Computed values

the intermediate in the aqueous cleavage of the Ga-Sb bond of Ga(OH)2(H2O)-SbH2 (a cluster model of GaSb) by acid hydrolysis with H3O⁺, 3 further explicit waters, etchant at 1 mol/L, hydrolysis; at this point: with the bond whole and no new group other than water on the metal | ωB97M-V/SMD//B3LYP-D4 | Wiberg index of the scissile Ga–Sb bond to the leaving group 0.33 | IAO partial charge of the leaving antimony atom 0.48 e